| Compound | Symmetry | Functional | Result |
|---|---|---|---|
| Ga2Al2As2O9 | Pbam | r2SCAN | averaged Ga self-IFC 366 N/m; averaged Al self-IFC 329 N/m; averaged As self-IFC 367 N/m; averaged O self-IFC 272 N/m |
| ScAsO3 | R3m | r2SCAN | averaged Sc self-IFC 262 N/m; averaged As self-IFC 378 N/m; averaged O self-IFC 213 N/m |
| Ba1 Co1 Mn1 O5 Y1 | Cm, no. 8 | r2SCAN+U | averaged Ba self-IFC 93 N/m; averaged Y self-IFC 160 N/m; averaged Co self-IFC 212 N/m; averaged Mn self-IFC 271 N/m; averaged O self-IFC 127 N/m |
| Ba2CuUO6 | I4/m | r2SCAN | averaged Ba self-IFC 83 N/m; averaged Cu self-IFC 174 N/m; averaged U self-IFC 674 N/m; averaged O self-IFC 140 N/m |
| Mn5Ge3 | P63/mcm | r2SCAN | averaged Mn self-IFC 128 N/m; averaged Ge self-IFC 161 N/m |
| Al3 Co2 Mn1 | P4/mmm, no. 123 | r2SCAN | averaged Mn self-IFC 157 N/m; averaged Co self-IFC 185 N/m; averaged Al self-IFC 169 N/m |
| ordered In0.75Al0.25P | P-43m, no. 215 | r2SCAN | averaged In self-IFC 146 N/m; averaged Al self-IFC 159 N/m; averaged P self-IFC 172 N/m |
| Mg1 Nb1 O6 Ta1 | P2_12_12, no. 18 | r2SCAN | averaged Mg self-IFC 144 N/m; averaged Ta self-IFC 567 N/m; averaged Nb self-IFC 540 N/m; averaged O self-IFC 244 N/m |
| Cu3 S3 Y1 | R-3, no. 148 | r2SCAN | averaged Y self-IFC 128 N/m; averaged Cu self-IFC 50 N/m; averaged S self-IFC 133 N/m |
| Al2 O12 Se3 | R-3, no. 148 | r2SCAN | averaged Al self-IFC 280 N/m; averaged Se self-IFC 1001 N/m; averaged O self-IFC 308 N/m |
| B1 Br2 O3 Rb1 Zn2 | R32, no. 155 | r2SCAN | averaged Rb self-IFC 30 N/m; averaged Zn self-IFC 175 N/m; averaged B self-IFC 627 N/m; averaged O self-IFC 351 N/m; averaged Br self-IFC 52 N/m |
| Al3 Mn4 | C2/m, no. 12 | r2SCAN | averaged Mn self-IFC 110 N/m; averaged Al self-IFC 114 N/m |
| PdGeF6 | R-3 | r2SCAN | averaged Pd self-IFC 209 N/m; averaged Ge self-IFC 571 N/m; averaged F self-IFC 159 N/m |
| Co2 H3 O9 P3 Pb1 | Cm, no. 8 | r2SCAN+U | averaged Pb self-IFC 78 N/m; averaged Co self-IFC 168 N/m; averaged H self-IFC 162 N/m; averaged P self-IFC 956 N/m; averaged O self-IFC 322 N/m |
| NaBC4O8 | Cmcm | r2SCAN | averaged Na self-IFC 33 N/m; averaged B self-IFC 549 N/m; averaged C self-IFC 913 N/m; averaged O self-IFC 485 N/m |
| La1 Mg3 Sb3 | R-3, no. 148 | r2SCAN+rVV10 | averaged La self-IFC 85 N/m; averaged Mg self-IFC 69 N/m; averaged Sb self-IFC 98 N/m |
| Cs1 Te3 Tm1 Zn1 | Cmcm, no. 63 | r2SCAN+rVV10 | averaged Cs self-IFC 26 N/m; averaged Tm self-IFC 98 N/m; averaged Zn self-IFC 75 N/m; averaged Te self-IFC 89 N/m |
| Cd1 Mo3 O12 Th1 | P6_3/m, no. 176 | r2SCAN | averaged Cd self-IFC 125 N/m; averaged Th self-IFC 240 N/m; averaged Mo self-IFC 967 N/m; averaged O self-IFC 250 N/m |
| K2Cd(SeCN)4·2H2O | C2/c, no. 15 | r2SCAN+rVV10 | averaged Se self-IFC 168 N/m |
| H2 N1 O3 Rb1 S1 | Pbca, no. 61 | r2SCAN | averaged Rb self-IFC 35 N/m; averaged N self-IFC 698 N/m; averaged H self-IFC 260 N/m; averaged S self-IFC 1228 N/m; averaged O self-IFC 367 N/m |
| BSeF | R3m | r2SCAN+rVV10 | averaged B self-IFC 341 N/m; averaged Se self-IFC 221 N/m; averaged F self-IFC 233 N/m |
| LaS2 | Pnma | r2SCAN | averaged La self-IFC 119 N/m; averaged S self-IFC 109 N/m |
| Chevrel-phase LaMo6S8 | - | r2SCAN | averaged La self-IFC 68 N/m; averaged Mo self-IFC 327 N/m; averaged S self-IFC 155 N/m |
| As2 Mn1 O8 Zr1 | I-4m2, no. 119 | r2SCAN+U | averaged Mn self-IFC 126 N/m; averaged Zr self-IFC 324 N/m; averaged As self-IFC 784 N/m; averaged O self-IFC 270 N/m |